Computed values

With PBE+D3(BJ), we obtain for W4S3Se5 (P3m1, #156) (P3m1 site ordering, fraction of unlike pairs = 25%) a relative energy taking the P3m1 atomic ordering with 30% unlike-species pairs as zero of 3.259 meV/atom.